Q: What does LAK on r2SCAN geometries give for an O atom (bonded to 2 In and 1 Zn at 1.93 to 2.07 Å) in InGaZnO4 quenched into the amorphous state at 270 K ps⁻¹ (melt-quench model no. 8, without defects) (remark: such values missed their lab check; a learned potential made the glass)?
A: The quadrupole coupling C_Q of ¹⁷O is 3.97 MHz.